formula & theory & remark & segregation energy from its most stable site in bulk Rh (negative if bound) [eV] \\
\hline
H grain-boundary diffusion in fcc Rh along the Σ5 (210)[001] symmetric tilt boundary & GGA-PBEsol & the same calculation in r2SCAN missed its lab check & -0.47 \\